DFT results

* BaAl<sub>2</sub>S<sub>2</sub>Se<sub>2</sub> (Cccm), point defect As<sub>S</sub>, 1/8 substitution: mBEEF (remark: doubtful: it includes the strain energy of another functional's geometry) ΔE<sub>sub</sub> 2.96 eV
* UAu<sub>2</sub>Sn (R-3m), point defect Al<sub>Sn</sub>, 1/8 substitution: DFT (LDA) (remark: doubtful: it includes the strain energy of another functional's geometry) ΔE<sub>sub</sub> -0.19 eV
* CaC2-type BaO<sub>2</sub>, point defect Hf<sub>Ba</sub>, 1/16 substitution: PET-OMat-S (machine-learned potential) (remark: doubtful: the cells may differ in a second way, such as a distortion that only some of them made, so their differences needn't come from the stated change) ΔE<sub>sub</sub> -1.77 eV
* ordered NbAs<sub>0.5</sub>P<sub>0.5</sub> (Pc), point defect Ta<sub>Nb</sub> (next to 1 As and 5 P), 1/16 substitution: PET-OMat-S (machine-learned potential) ΔE<sub>sub</sub> 0.18 eV
* YB<sub>6</sub> (Pm-3m), point defect Er<sub>Y</sub>, 1/4 substitution: DFT-PBEsol ΔE<sub>sub</sub> -0.31 eV
* NbMo<sub>3</sub> (P4/mmm), point defect Ti<sub>Nb</sub>, 1/8 substitution: DFT-r2SCAN ΔE<sub>sub</sub> -0.15 eV
* Ru6GeSi5 (Pmmm), Co substituting for Ru (14-fold site), 1 in 12: DFT-HSE06 ΔE<sub>sub</sub> 1.86 eV
* Y10Ga3Bi3 (P-62m), Lu substituting for Y (next to 3 Bi, 2 Ga and 10 Y), 1 in 20: DFT-r2SCAN ΔE<sub>sub</sub> 0.27 eV
* CsCl-type TiRu, point defect Rh<sub>Ru</sub>, 1/16 substitution: MS-PBEl (remark: doubtful: it includes the strain energy of another functional's geometry) ΔE<sub>sub</sub> -0.02 eV
* ordered SnSe<sub>0.25</sub>Te<sub>0.75</sub> (P2/c), point defect N<sub>Se</sub>, 1/4 substitution: DFT-HSE06 (remark: doubtful: it includes the strain energy of another functional's geometry) ΔE<sub>sub</sub> 2.49 eV
* CdHg<sub>2</sub>S<sub>3</sub> (C2), point defect Bi<sub>Hg</sub>, 1/8 substitution: rVV10 ΔE<sub>sub</sub> 0.41 eV
* ordered PbSe<sub>0.25</sub>Te<sub>0.75</sub> (Pmmm), point defect Bi<sub>Pb</sub> (site 2 of 3), 1/16 substitution: DFT-r2SCAN (remark: doubtful) ΔE<sub>sub</sub> 1.09 eV
* La<sub>3</sub>Ru (Pnma), point defect Au<sub>Ru</sub>, 1/8 substitution: optB86b-vdW (remark: doubtful: it includes the strain energy of another functional's geometry) ΔE<sub>sub</sub> -1.03 eV
* Ti2AlC MAX phase (P63/mmc), Pt substituting for Al, 1 in 8: r2SCAN+SOC ΔE<sub>sub</sub> -0.20 eV
* AgZn4In (F-43m), Cd substituting for Zn, 1 in 16: PET-OMAD-S (machine-learned potential) ΔE<sub>sub</sub> 0.29 eV
* Hf2Ge (I4/mcm), Re substituting for Hf, 1 in 16: SOGGA11 (remark: doubtful: it includes the strain energy of another functional's geometry) ΔE<sub>sub</sub> 1.51 eV
* ordered Hg<sub>0.5</sub>Zn<sub>0.5</sub>S (Pna2<sub>1</sub>), point defect P<sub>S</sub> (site 1 of 2), 1/16 substitution: r2SCAN+rVV10 ΔE<sub>sub</sub> 2.20 eV
* PdAgF<sub>6</sub> (P-1), point defect O<sub>F</sub> (site 1 of 6), 1/36 substitution: DFT-r2SCAN ΔE<sub>sub</sub> 2.22 eV
* Sr<sub>3</sub>Nb<sub>4</sub>O<sub>12</sub> (Im-3), point defect W<sub>Nb</sub>, 1/8 substitution: DFT-PBEsol ΔE<sub>sub</sub> 2.01 eV
* SnSi2N4 (Cc), O substituting for N (site 2 of 4), 1 in 16: LAK (remark: doubtful: it includes the strain energy of another functional's geometry) ΔE<sub>sub</sub> -1.14 eV
* Rb<sub>2</sub>PbZnF<sub>6</sub> (Fm-3m), point defect Br<sub>F</sub>, 1/24 substitution: r2SCAN+D3(BJ) (remark: doubtful: it includes the strain energy of another functional's geometry) ΔE<sub>sub</sub> 2.85 eV
* BiAs<sub>3</sub>S<sub>6</sub> (P2<sub>1</sub>/m), point defect Te<sub>S</sub> (site 1 of 6), 1/24 substitution: PET-OMat-S+D3(BJ) (machine-learned potential) ΔE<sub>sub</sub> 0.38 eV
* ordered Hg<sub>0.375</sub>Zn<sub>0.625</sub>Te (Cm), point defect Al<sub>Zn</sub> (site 3 of 4), 1/10 substitution: r2SCAN+SOC (remark: doubtful: it includes the strain energy of another functional's geometry) ΔE<sub>sub</sub> 0.93 eV
* ZnInAlTe<sub>4</sub> (I-4), point defect Hf<sub>In</sub>, 1/5 substitution: DFT (LDA) (remark: doubtful: it includes the strain energy of another functional's geometry) ΔE<sub>sub</sub> 0.95 eV